Fe2GaB2 [Cmmm] was studied in MACE-MPA-0 (machine-learned potential), where its formation energy from the elements equals -0.26 eV per atom.

NbAg [No. 123] was studied in PBE (remark: doubtful: it includes the strain energy of another functional's geometry), where its formation energy from the elements equals 0.27 eV per atom.

Ge5C3 [No. 156] was studied in PBEsol, where its formation energy from the elements equals 0.48 eV per atom.

Ba2Zn3As2O2 [No. 139] was studied in PBE (remark: doubtful: it includes the strain energy of another functional's geometry), where its formation energy from the elements equals -1.27 eV per atom.

ScIn2GaO6 [No. 146] was studied in PBE, where its formation energy from the elements equals -2.06 eV per atom.

Within revPBE, ZnFe2S4 [Fd-3m] (remark: doubtful: it includes the strain energy of another functional's geometry) is found to have a formation energy from the elements of -0.33 eV per atom.

A freestanding sheet of TiVS4 was studied in PBE (remark: doubtful: it includes the strain energy of another functional's geometry), where its formation energy from the elements equals -1.04 eV per atom.

ordered MgS0.8Te0.2 [No. 166] was studied in PET-MAD-S 1.6 (machine-learned potential), where its formation energy from the elements equals -1.52 eV per atom.

Within LDA, CdSnN2 [No. 160] is found to have a formation energy from the elements of 0.14 eV per atom.

ZrGeSi2O8 [No. 5] was studied in r2SCAN, where its formation energy from the elements equals -2.80 eV per atom.

TaMoSSe3 [No. 156] was studied in LDA (remark: doubtful: it includes the strain energy of another functional's geometry), where its formation energy from the elements equals -0.83 eV per atom.

Within revPBE+D3(BJ), SrHgOTe [No. 63] (remark: doubtful: it includes the strain energy of another functional's geometry) is found to have a formation energy from the elements of -0.99 eV per atom.

Within r2SCAN, Li6SbBi [No. 166] is found to have a formation energy from the elements of -0.70 eV per atom.

Within LAK, PtPdNiSi [No. 26] (remark: doubtful: it includes the strain energy of another functional's geometry) is found to have a formation energy from the elements of -0.24 eV per atom.

Within PBE, SnPbTi2O6 [P4mm] is found to have a formation energy from the elements of -2.33 eV per atom.

Within PBE, SnSiO4 [I-4] is found to have a formation energy from the elements of -2.05 eV per atom.